Ta-Ru-Cu-Sn compound Ta<sub>3</sub>Ru<sub>2</sub>CuSn<sub>3</sub> [Cc]
functional: DFT (r2SCAN)
volumetric mass density: 11.15 g/cm^3
energy above the lowest-energy combination of other phases: 72 meV per atom
cohesive energy of the solid: 5.73 eV per atom

SrTaN2 [R-3m]
functional: DFT (r2SCAN)
volumetric mass density: 9.35 g/cm^3
cohesive energy of the solid: 6.05 eV per atom
Fermi-level density of states: 0.337 per eV per atom

Ag<sub>2</sub>HfCl<sub>6</sub> (silver hafnium chloride) [P-31m]
functional: DFT-PBEsol
volumetric mass density: 4.81 g/cm^3

Ac-Al compound AcAl<sub>2</sub> [P4/nmm]
functional: DFT (r2SCAN)
volumetric mass density: 5.84 g/cm^3
energy above the lowest-energy combination of other phases: 90 meV per atom
cohesive energy of the solid: 3.95 eV per atom
Fermi-level density of states: 0.31 per eV per atom

SrV<sub>2</sub>O<sub>6</sub> (strontium vanadium oxide) [C2/m]
functional: r2SCAN+rVV10
volumetric mass density: 3.62 g/cm^3
energy above the lowest-energy combination of other phases: 41 meV per atom
cohesive energy of the solid: 6.04 eV per atom

Ba-Cu compound BaCu<sub>2</sub> [Fd-3m]
functional: DFT-PBE
volumetric mass density: 6.76 g/cm^3
energy above the lowest-energy combination of other phases: 190 meV per atom
cohesive energy of the solid: 2.85 eV per atom
Fermi-level density of states: 0.32 per eV per atom

RbIO3 [R3m]
functional: DFT (r2SCAN)
volumetric mass density: 4.62 g/cm^3
energy above the lowest-energy combination of other phases: -115 meV per atom
cohesive energy of the solid: 3.11 eV per atom
measured: density 4.56 g/cm³

BaNa<sub>2</sub>SiTe<sub>4</sub> [I-42m]
functional: r2SCAN+rVV10
volumetric mass density: 4.69 g/cm^3
energy above the lowest-energy combination of other phases: 8 meV per atom
cohesive energy of the solid: 3.44 eV per atom

CeCuAs<sub>2</sub> (cerium copper arsenide) [P4/nmm]
functional: r2SCAN+rVV10
volumetric mass density: 7.56 g/cm^3
energy above the lowest-energy combination of other phases: -42 meV per atom
cohesive energy of the solid: 4.61 eV per atom

ThRu<sub>2</sub>Si<sub>2</sub> (thorium ruthenium silicide) [I4/mmm]
functional: r2SCAN+rVV10
volumetric mass density: 9.51 g/cm^3
energy above the lowest-energy combination of other phases: -160 meV per atom
cohesive energy of the solid: 6.88 eV per atom
Fermi-level density of states: 0.44 per eV per atom

Sb2Se2S [R-3m]
functional: r2SCAN+rVV10
volumetric mass density: 5.50 g/cm^3
energy above the lowest-energy combination of other phases: 24 meV per atom
cohesive energy of the solid: 3.09 eV per atom

Pd3H2 [P-3m1]
functional: DFT (r2SCAN)
volumetric mass density: 10.26 g/cm^3
energy above the lowest-energy combination of other phases: 42 meV per atom
cohesive energy of the solid: 3.44 eV per atom
Fermi-level density of states: 0.31 per eV per atom

Zr2BeAs2 [P-6m2]
functional: DFT-PBE
volumetric mass density: 6.57 g/cm^3
energy above the lowest-energy combination of other phases: 96 meV per atom
cohesive energy of the solid: 5.26 eV per atom
Fermi-level density of states: 0.28 per eV per atom

RaEuO2 [R-3m]
functional: DFT (r2SCAN)
volumetric mass density: 8.83 g/cm^3
energy above the lowest-energy combination of other phases: 57 meV per atom
cohesive energy of the solid: 5.05 eV per atom
Fermi-level density of states: 0.71 per eV per atom

Pb2ZnWO6 [Fm-3m]
functional: DFT (r2SCAN)
volumetric mass density: 9.87 g/cm^3
energy above the lowest-energy combination of other phases: 61 meV per atom
cohesive energy of the solid: 4.98 eV per atom

KSrFe4As4 [P4/mmm]
functional: DFT (r2SCAN)
volumetric mass density: 5.19 g/cm^3
cohesive energy of the solid: 3.78 eV per atom
Fermi-level density of states: 0.56 per eV per atom

SrNiGa2 [Cmcm]
functional: DFT (r2SCAN)
volumetric mass density: 5.91 g/cm^3
cohesive energy of the solid: 3.52 eV per atom
Fermi-level density of states: 0.48 per eV per atom

Ir<sub>2</sub>Ga<sub>2</sub>B (iridium gallium boride) [Immm]
functional: DFT (r2SCAN)
volumetric mass density: 12.82 g/cm^3
energy above the lowest-energy combination of other phases: 105 meV per atom
cohesive energy of the solid: 5.54 eV per atom
Fermi-level density of states: 0.29 per eV per atom

U-Mg-Ru compound UMg<sub>2</sub>Ru<sub>2</sub> [I4/mmm]
functional: DFT (r2SCAN)
volumetric mass density: 8.95 g/cm^3
energy above the lowest-energy combination of other phases: 59 meV per atom
cohesive energy of the solid: 4.50 eV per atom
Fermi-level density of states: 0.63 per eV per atom

Y-Ag-Sn compound Y<sub>5</sub>AgSn<sub>3</sub> [P6<sub>3</sub>/mcm]
functional: DFT (r2SCAN)
volumetric mass density: 6.23 g/cm^3
energy above the lowest-energy combination of other phases: 18 meV per atom
cohesive energy of the solid: 4.46 eV per atom
Fermi-level density of states: 0.65 per eV per atom

LiMgBe<sub>3</sub>N<sub>3</sub> (lithium magnesium beryllium nitride) [R-3m]
functional: DFT (r2SCAN)
volumetric mass density: 2.82 g/cm^3
energy above the lowest-energy combination of other phases: 15 meV per atom
cohesive energy of the solid: 4.75 eV per atom

YB<sub>6</sub> (yttrium boride) [Pm-3m]
functional: DFT-PBE
volumetric mass density: 3.71 g/cm^3
energy above the lowest-energy combination of other phases: 33 meV per atom
cohesive energy of the solid: 6.36 eV per atom
Fermi-level density of states: 0.12 per eV per atom
measured: density 3.72 g/cm³ (cubic)

Ag3PSe4 [Pmn21]
functional: DFT (r2SCAN)
volumetric mass density: 5.71 g/cm^3
energy above the lowest-energy combination of other phases: 2 meV per atom
cohesive energy of the solid: 2.92 eV per atom

CrMn<sub>3</sub>NiSb<sub>4</sub> (chromium manganese nickel antimonide) [Pm]
functional: DFT (r2SCAN)
volumetric mass density: 6.96 g/cm^3
energy above the lowest-energy combination of other phases: 78 meV per atom
cohesive energy of the solid: 3.30 eV per atom
Fermi-level density of states: 0.33 per eV per atom

Ba-Y-Pb compound Ba<sub>4</sub>Y<sub>3</sub>Pb<sub>4</sub> [P-42m]
functional: DFT-PBE
volumetric mass density: 6.03 g/cm^3
energy above the lowest-energy combination of other phases: 130 meV per atom
cohesive energy of the solid: 3.35 eV per atom
Fermi-level density of states: 0.76 per eV per atom

FeCoP<sub>4</sub> (iron cobalt phosphide) [P2/m]
functional: DFT (r2SCAN)
volumetric mass density: 5.15 g/cm^3
energy above the lowest-energy combination of other phases: 33 meV per atom
cohesive energy of the solid: 4.28 eV per atom
Fermi-level density of states: 0.12 per eV per atom

Y<sub>3</sub>InO<sub>6</sub> (yttrium indium oxide) [Ia-3]
functional: DFT (r2SCAN)
volumetric mass density: 5.47 g/cm^3
energy above the lowest-energy combination of other phases: 30 meV per atom
cohesive energy of the solid: 6.52 eV per atom

AlAsO<sub>4</sub> [Pnma]
functional: DFT-PBEsol
volumetric mass density: 4.33 g/cm^3
measured: AlAsO4 (trigonal, P3121): density 3.25 g/cm³ (298 K)

Mg-Pd-Tl compound MgPd<sub>2</sub>Tl [Fm-3m]
functional: r2SCAN+rVV10
volumetric mass density: 10.82 g/cm^3
energy above the lowest-energy combination of other phases: 16 meV per atom
cohesive energy of the solid: 3.72 eV per atom
Fermi-level density of states: 0.36 per eV per atom

cristobalite-type BAsO<sub>4</sub> [I-4]
functional: r2SCAN+rVV10
volumetric mass density: 3.71 g/cm^3
energy above the lowest-energy combination of other phases: -52 meV per atom
cohesive energy of the solid: 5.32 eV per atom
measured: density 3.64 g/cm³

Sc-Pt-Be compound Sc<sub>6</sub>Pt<sub>2</sub>Be [P-62m]
functional: DFT (r2SCAN)
volumetric mass density: 6.09 g/cm^3
cohesive energy of the solid: 4.98 eV per atom
Fermi-level density of states: 0.581 per eV per atom

KSiCN<sub>3</sub> [Pca2<sub>1</sub>]
functional: DFT (r2SCAN)
volumetric mass density: 2.32 g/cm^3
energy above the lowest-energy combination of other phases: 50 meV per atom
cohesive energy of the solid: 5.28 eV per atom